Calculated properties

compound & space group & case & functional & remark & result \\
\hline
cubic ScTi3N4 & #221 & - & PBEsol & - & line resistivity at 8 nm linewidth and 300 K (square cross-section) 21.4 μΩ·cm \\
tetragonal AgCu2TaS4 & #111 & - & r2SCANh & - & E_f -0.72 eV/atom \\
Tl2Hg3Se4 & C2/c & - & DEVSIM, from AMSET on HSE06's bands & - & NMOS drive current 578 μA/μm \\
cubic Mg3ZnS4 & #215 & - & strained cells' stresses (r2SCAN) & - & longitudinal elastic stiffness given to AMSET 97 GPa \\
rhombohedral Sc8ZrN6(0001) surface & #148 & - & r²SCAN & - & workfunction 4.52 eV \\
rhombohedral Hf3NbC4 & #166 & - & G0W0@r2SCAN & - & hot-electron lifetime at 2 eV (G0W0) 9.7 fs; inelastic mean free path (IMFP) of 2 eV electrons from G₀W₀ 5.3 nm; inelastic mean free path (IMFP) of 5 eV electrons from G₀W₀ 1.89 nm; G0W0 hole lifetime at 2 eV 15.5 fs; inelastic mean free path (IMFP) of 2 eV holes from G₀W₀ 8.9 nm \\
monoclinic Ba3LaO4(100) surface & #12 & - & r²SCAN & - & surface energy 0.38 J/m² \\
orthorhombic MgSn2O5 & #63 & - & TASK & - & calculated E_gap 3.62 eV \\
ZrSnTe & P4/nmm & - & r2SCAN, for the best-conducting or the mean polarisation & above a zero of ε1 at 0.77 eV that is too damped to count & energy ħω_pl of the lowest plasma resonance (highest-conductivity or mean polarisation) 16.56 eV \\
orthorhombic Tb3MoB7 & #63 & - & r²SCAN & - & theoretical density 8.10 g cm⁻³; E_compound − E_competing phases 2 meV atom⁻¹; electronic density of states at the Fermi level N(E_F) 0.18 per eV per atom \\
wolframite-type ScTaO4 & - & - & r2SCAN+rVV10 & - & theoretical density 6.95 g cm⁻³; E_compound − E_competing phases -74 meV atom⁻¹; energy of cohesion 7.52 eV/atom \\
Al2BiAs & I-42d & temperature: 300, mass of: Bi, mass: 121.8 & Boltzmann equation in r2SCAN+rVV10, with Bi's mass set to 121.8 & - & average lattice thermal conductivity at 300 K (BTE, r2SCAN) with the atomic mass of one element changed 27.82 W/m-K; phonon thermal conductivity κ_ph in the highest-κ direction at 300 K, from the Boltzmann equation with r2SCAN and a modified mass for one element 29.04 W/m-K; minimum over directions of the lattice thermal conductivity κ_l at 300 K from r2SCAN Boltzmann transport with mass substitution on one element 25.38 W/m-K; κ_L,max/κ_L,min at 300 K (r²SCAN, BTE, mass of one element modified) 1.14; isotopically pure average lattice thermal conductivity at 300 K (r2SCAN, BTE, one element's mass changed) 27.82 W/m-K; mean fractional linewidth ⟨Γ/ω⟩ at T = 300 K from the phonon BTE (r2SCAN, one element assigned a different mass) 0.32 % \\
tetragonal CdP4 & #92 & - & r2SCAN+rVV10 & - & E_f -0.13 eV/atom \\
orthorhombic SrBi4Ti4O15 & #63 & - & HSE06 & - & calculated E_gap 3.54 eV \\
orthorhombic Bi2TeS5 & #63 & - & r2SCAN+D4 & - & theoretical density 4.78 g cm⁻³; E_compound − E_competing phases 115 meV atom⁻¹ \\
MgBeS2 & I-42d & - & Boltzmann equation in r2SCAN & - & coherence fraction κ_C/(κ_P + κ_C) at 300 K from r2SCAN BTE calculations 1.02 %; anisotropy factor κ_lat(max)/κ_lat(min) at T = 300 K from the BTE with the r2SCAN meta-GGA 1.19; κ_lat along the lowest-conductivity axis (T = 300 K, BTE, r²SCAN) 21.43 W/m-K; ⟨Γ/ω⟩ (phonon BTE, r2SCAN, 300 K) 0.59 %; average lattice thermal conductivity at 300 K (r2SCAN) 24.15 W/m-K \\
tetragonal Zn5Se4S & #82 & temperature: 900, carriers: holes, doping: 19 & r²SCAN & - & p-type power factor anisotropy at 900 K (AMSET, best-axis peak over worst-axis value at the same doping) 1.1; ZT_max (p-type, T = 900 K, κ_ph assumed) 0.75; deformation potential E_def of the valence band 1.9 eV; ε_∞ (AMSET input) 6.2; low-frequency dielectric constant used as input to AMSET 9.3; effective polar optical phonon energy 33 meV \\
Lu2CdSe4 & Fd-3m & - & r2SCAN+rVV10 & - & total magnetic moment per atom 0.00 μB/atom \\
monoclinic KLiZnO2(11-5) surface & #12 & - & r2SCAN+rVV10 & - & surface energy 0.72 J/m² \\
monoclinic CsTa(PO4)2 & #12 & - & HSE06, on the structure from r2SCAN, of the electrons alone, at long wavelengths & - & Δn (HSE06) 0.072; refractive index from the HSE06 hybrid functional 1.634 \\
orthorhombic KAg2TaSe4 & #40 & - & HSE06 & - & calculated direct gap E_g^dir 2.44 eV \\
rhombohedral Pb2TeSe(10-14) surface & #166 & - & r2SCAN+rVV10 & - & ionization energy 4.69 eV \\
Pd2As & Cmc21 & - & r²SCAN & - & bulk modulus K 125 GPa \\
monoclinic Rb2InGe4As7 & #8 & - & r2SCAN+rVV10 & - & mean free path above which phonons carry half of the heat at 300 K (Boltzmann transport, r²SCAN) 14.5 nm; r2SCAN BTE 4ph share of heat-carrying phonon scattering at T = 300 K 12.0 % \\